DFT results

monoclinic Ga4NAs3 (Pm, #6) | PBEsol0 (remark: doubtful) | calculated largest energy gap near the Fermi level: 0.460 eV | calculated energy gap between occupied and unoccupied states: 0.460 eV
rhombohedral Zn4S3Te (R3m, #160), (11-20) face, 7.8 Å film | DFT-PBEsol | surface energy γ: 0.34 J/m^2
tetragonal Np2Pt2In (P4/mbm, #127), (100) face, 3.8 Å film | DFT-PBEsol (remark: not the ground state) | DOS within ~0.2 eV of EF: 3.381 states/eV per atom | spin polarization near the Fermi level: 83.60 % | largest on-site spin moment: 3.582 μB
CsSnS3, (110) film, about 7 Å thick, with Te for the outermost S | HISS | E_vac − E_VBM: 5.83 eV
VPt3 (Pm-3m) | PBEsol+DMFT | largest local d moment surviving at long times in the paramagnet: 1.341 μB | max. d-shell μ_inst: 2.212 μB
hexagonal Ag3Cu (P-6m2, #187), (11-20) face, 4.2 Å film | DFT-PBEsol (remark: doubtful) | E_vac − EF: 4.44 eV
La6RhP2S3 (C2/m) | HISS | DOS within ~0.4 eV of EF: 0.388 states/eV per atom
monoclinic Sn3TeSe3 (P2_1/m, #11), neutral Se-site vacancy (V_Se) (4-fold site), 28-atom cell, from the pure elements | PET-OMAD-S (machine-learned potential) | formation energy: 1.00 eV
hexagonal RuZn2Si (P6_3/mmc, #194) | r2SCAN+SOC | volume per atom: 14.6 Å³ per atom
tetragonal Li5PS (P4/mmm, #123), neutral S-site vacancy (V_S), 56-atom cell | mBJ | calculated largest energy gap near the Fermi level: 1.801 eV | calculated energy gap between occupied and unoccupied states: 1.801 eV
monoclinic Co2NiPt3Cu8 (C2, #5) | MACE-MPA-0 (machine-learned potential) | highest Γ-point phonon frequency of the simulation cell: 227.0 cm^-1 | energy relative to the composition-weighted average of CoPt2Cu4 and CoNi2Cu4 in their Immm forms: 2.119 meV per atom
WAs2 (C2/m), Cr substituting for W, 1 in 12 | PBEsol+DMFT | largest local d moment surviving at long times in the paramagnet: 1.986 μB | max. d-shell μ_inst: 2.682 μB
Fe3RhCo2 (P4/mmm), (110) surface, 4.0 Å film | DFT-HSE06 | DOS within ~0.2 eV of EF: 0.307 states/eV per atom | spin polarization near the Fermi level: -14.95 % | largest on-site spin moment: 3.458 μB
trigonal Sc4InAlN6 (P3m1, #156), C substituting for N (C_N) (site 1 of 6), 1 in 24 | DFT-HSE06 (remark: doubtful: the k-mesh, or the interpolation on it, may be too coarse) | calculated largest energy gap near the Fermi level: 1.161 eV
rhombohedral LaPt4Al3 (R-3m, #166), Zn substituting for Al (Zn_Al) (8-fold site), 1 in 21 | DFT-PBEsol | substitution energy E_sub: 1.05 eV
tetragonal AgCuAl2Se4 (I-42m, #121), (100) face, 14.0 Å film | DFT (LDA) | electron affinity (EA): 5.26 eV
cubic ZrAgZn2 (Fm-3m, #225), (110) face, 4.5 Å film | r2SCAN+SOC | surface energy γ: 1.26 J/m^2
tetragonal HfNb11Mn8Ru4 (I4/mmm, #139) | BEEF-vdW | DOS within ~0.4 eV of EF: 0.743 states/eV per atom
monoclinic MnPtSe4 (P2/m, #10) | DFT (LDA) | net spin moment: 0.47 μB/atom
tetragonal LaPd4Sn6 (I-42m, #121) | BEEF-vdW | DOS within ~0.4 eV of EF: 0.517 states/eV per atom
monoclinic POF (P2_1, #4) | HSE06+D3 | calculated largest energy gap near the Fermi level: 5.359 eV | calculated energy gap between occupied and unoccupied states: 5.359 eV
monoclinic Ti5Te8 (C2/m, #12), neutral Ti-site vacancy (V_Ti) (8-fold site), 26-atom cell, Te-rich | MACE-MPA-0 (machine-learned potential) | formation energy: -0.81 eV
orthorhombic Y3MoC3 (Cmcm, #63), neutral Mo-on-Y antisite (Mo_Y) (site 1 of 2), 28-atom cell | DFT-PBEsol | DOS within ~0.4 eV of EF: 0.395 states/eV per atom
orthorhombic Sc4SnGeO4 (Cmmm, #65) | TPSS | calculated Eg: 0.00 eV